Calculated properties

DFT-r2SCAN predicts that α′-Ga₂S₃ (Cc, monoclinic) (evaluated at temperature T = 300 K) has a lattice contribution to the thermal conductivity parallel to a of 8.0 W/(m·K), a phonon thermal conductivity along b of 6.4 W/(m·K) and a c-axis lattice thermal conductivity of 11 W/(m·K). DFT-r2SCAN gives Zn2SiSe4 (I-42m) (at 600 K) a lattice contribution to the thermal conductivity parallel to a of 3.0 W/(m·K), a phonon thermal conductivity along b of 3.0 W/(m·K) and a c-axis lattice thermal conductivity of 4.5 W/(m·K). r2SCAN+rVV10 predicts that YbIn₂Se₄ (Cccm, orthorhombic) (evaluated at temperature T = 300 K) has a lattice contribution to the thermal conductivity parallel to a of 1.2 W/(m·K), a phonon thermal conductivity along b of 0.72 W/(m·K) and a c-axis lattice thermal conductivity of 0.72 W/(m·K). DFT-r2SCAN predicts that CaHfV₂O₈ (I4̄m2, tetragonal) (evaluated at temperature T = 600 K) has a lattice contribution to the thermal conductivity parallel to a of 2.5 W/(m·K), a phonon thermal conductivity along b of 2.5 W/(m·K) and a c-axis lattice thermal conductivity of 3.0 W/(m·K). DFT-r2SCAN predicts that HgZn₃O₄ (Pmn2₁, orthorhombic) (evaluated at temperature T = 300 K) has a lattice contribution to the thermal conductivity parallel to a of 4.8 W/(m·K), a phonon thermal conductivity along b of 3.6 W/(m·K) and a c-axis lattice thermal conductivity of 5.5 W/(m·K). DFT-r2SCAN gives Mn2GaCr3S8 (R-3m) (at 600 K) a lattice contribution to the thermal conductivity parallel to a of 5.3 W/(m·K), a phonon thermal conductivity along b of 5.3 W/(m·K) and a c-axis lattice thermal conductivity of 4.9 W/(m·K). DFT-r2SCAN predicts that LiRhS₂ (P3̄m1, trigonal) (evaluated at temperature T = 600 K) has a lattice contribution to the thermal conductivity parallel to a of 6.3 W/(m·K), a phonon thermal conductivity along b of 6.3 W/(m·K) and a c-axis lattice thermal conductivity of 0.90 W/(m·K). r2SCAN+U predicts that CuCr₃(PO₄)₄ (Pm, monoclinic) (evaluated at temperature T = 600 K) has a phonon thermal conductivity of 5.3 W/(m·K), a κ_lat without phonon-isotope scattering of 5.3 W/(m·K), a κ_ph with boundary scattering for 100 nm grains of 3.8 W/(m·K), a phonon thermal diffusivity of 1.6 mm²/s, an isochoric volumetric heat capacity of 3.36 MJ/(m³ K) and a heat-capacity-weighted anharmonic linewidth-to-frequency ratio in percent of 2.4. r2SCAN+U predicts that SrNi₂O₄ (P2₁/m, monoclinic) (evaluated at temperature T = 600 K) has a lattice contribution to the thermal conductivity parallel to a of 4.0 W/(m·K), a phonon thermal conductivity along b of 1.8 W/(m·K) and a c-axis lattice thermal conductivity of 2.7 W/(m·K). r2SCAN+rVV10 gives In₂Se₅ (I4/m, tetragonal) (evaluated at temperature T = 300 K) a phonon thermal conductivity of 2.5 W/(m·K), a κ_lat without phonon-isotope scattering of 2.5 W/(m·K), a κ_ph with boundary scattering for 100 nm grains of 1.6 W/(m·K), a phonon thermal diffusivity of 1.7 mm²/s, an isochoric volumetric heat capacity of 1.48 MJ/(m³ K) and a heat-capacity-weighted anharmonic linewidth-to-frequency ratio in percent of 2.8. DFT-r2SCAN predicts that AgCuPO₄ (I4̄, tetragonal) (evaluated at temperature T = 300 K) has a phonon thermal conductivity of 2.1 W/(m·K), a κ_lat without phonon-isotope scattering of 2.1 W/(m·K), a κ_ph with boundary scattering for 100 nm grains of 1.6 W/(m·K), a phonon thermal diffusivity of 0.88 mm²/s, an isochoric volumetric heat capacity of 2.33 MJ/(m³ K) and a heat-capacity-weighted anharmonic linewidth-to-frequency ratio in percent of 3.7. DFT-r2SCAN gives CuScSeS (C2/m) (at 300 K) a phonon thermal conductivity of 3.2 W/(m·K), a κ_lat without phonon-isotope scattering of 3.2 W/(m·K), a κ_ph with boundary scattering for 100 nm grains of 1.9 W/(m·K), a phonon thermal diffusivity of 1.6 mm²/s, an isochoric volumetric heat capacity of 1.96 MJ/(m³ K) and a heat-capacity-weighted anharmonic linewidth-to-frequency ratio in percent of 3.2.